First-principles data

Task: estimate the ωB97M-V/C-PCM//B3LYP-D4 result for the aqueous cleavage of the P-O bond of PO(OH)2-OPO(OH)2 (a cluster model of phosphosilicate glass) by water (3 further explicit waters, in pure water, an alternative to the lowest path found, dissociative path) (remark: this method missed its lab check; rough, as a constrained structure stands in for a saddle).
Answer: Gibbs energy of activation at 25 °C taken as the largest increase from the reactants or any preceding minimum 131.7 kJ mol⁻¹

Task: estimate the ωB97M-V/SMD//B3LYP-D4 result for the aqueous cleavage of the Hf-O bond of Hf(OH)3-OZr(OH)3 (a cluster model of doped or mixed HfO2) by water (3 further explicit waters, in pure water, hydrolysis) (remark: this method missed its lab check; the metal has fewer neighbors than in many solids, so may react far more easily than its film; the metal may hold too few waters; ωB97M-V's barriers on metals are below measured ones; forms with a further bridge, which can be much lower, were left out).
Answer: Gibbs energy of activation at 25 °C taken as the largest increase from the reactants or any preceding minimum 59.7 kJ mol⁻¹ and log10 of the reaction rate per bond in 1/s from the Eyring equation for pure water at 25 °C 2.3

Q: What does PBE0-D3(BJ)/SMD//B3LYP-D4 give for the rupture of the Ge–H bond in Ge(GeH3)F2-H (a cluster representing germanium) on reaction with HF2⁻ in aqueous medium (explicit solvation by 3 further H2O, 1 mol dm⁻³ etchant, associative mechanism as an alternative to the lowest route found) (remark: this method missed its lab check; rough, as a constrained structure stands in for a saddle; ωB97M-V's barriers for Ge and SiGe are far above those from measured etch rates)?
A: The Gibbs energy of activation at 25 °C taken as the largest increase from the reactants or any preceding minimum is 117.9 kJ mol⁻¹.

Task: estimate the LC-ωPBE-D3(BJ)/SMD//B3LYP-D4 result for the hydrolytic breaking of the Si-Si bond by aqueous acid (H3O⁺) in silicon modeled as the cluster SiH(SiH3)2-SiH3 (adduct-free direct pathway, 1 M etchant, 3 added explicit waters) (remark: this method missed its lab check; probably too high, as the hydronium must stay beside the bond).
Answer: Gibbs energy of activation at 25 °C taken as the largest increase from the reactants or any preceding minimum 198.7 kJ mol⁻¹ and log10 k (Eyring, per bond, k in s⁻¹, 25 °C, 1 M etchant) -22.0

Q: What does ωB97M-V/C-PCM//B3LYP-D4 give for Si-O bond breaking by aqueous F⁻ etchant in the Si(OH)3-OSn(OH)3 cluster model of Sn silicate (3 additional explicit H₂O, etchant at 1 mol L⁻¹, associative reaction path) (remark: this method missed its lab check; the metal has fewer neighbors than in many solids, so may react far more easily than its film; the metal may hold too few waters; forms with a further bridge, which can be much lower, were left out)?
A: The Gibbs energy of activation at 25 °C taken as the largest increase from the reactants or any preceding minimum is 61.3 kJ mol⁻¹ and the log10 k (Eyring, per bond, k in s⁻¹, 25 °C, 1 M etchant) is 2.1.

Task: estimate the r²SCAN-D4/SMD//B3LYP-D4 result for the aqueous cleavage of the Si-C bond of SiF3-CH3 (a cluster model of a low-k organosilicate) by HF (1 further explicit water, etchant at 1 mol/L, associative path) (remark: this method missed its lab check).
Answer: Gibbs energy of activation at 25 °C taken as the largest increase from the reactants or any preceding minimum 127.0 kJ mol⁻¹ and log10 k (Eyring, per bond, k in s⁻¹, 25 °C, 1 M etchant) -9.5

Q: What does r²SCAN-D4/SMD//B3LYP-D4 give for Ge–Si bond breaking mediated by two HF in the SiGe model compound GeH2(SiH3)-SiH3 in water (microsolvated by 3 additional H2O, c(preassociated etchant) = 1 mol/L, direct path without an adduct) (remark: this method missed its lab check; ωB97M-V's barriers for Ge and SiGe are far above those from measured etch rates)?
A: The Gibbs energy of activation at 25 °C taken as the largest increase from the reactants or any preceding minimum is 171.8 kJ mol⁻¹ and the decadic logarithm of the Eyring–Polanyi rate per bond in s⁻¹ at 25 °C with the pre-formed etchant complex at 1 mol dm⁻³ is -17.3.

Q: What does PBE0-D3(BJ)/SMD//B3LYP-D4 give for NH3-assisted hydrolysis of the Ti–O bond in the TiO2 cluster model Ti(OH)3-OTi(OH)3 in aqueous solution (explicit solvation by 3 extra waters, 1 molar etchant, hydrolytic mechanism) (remark: this method missed its lab check; the metal has fewer neighbors than in many solids, so may react far more easily than its film; the metal may hold too few waters; ωB97M-V's barriers on metals are below measured ones; forms with a further bridge, which can be much lower, were left out)?
A: The Gibbs energy of activation at 25 °C taken as the largest increase from the reactants or any preceding minimum is 44.9 kJ mol⁻¹ and the log10 k (Eyring, per bond, k in s⁻¹, 25 °C, 1 M etchant) is 4.9.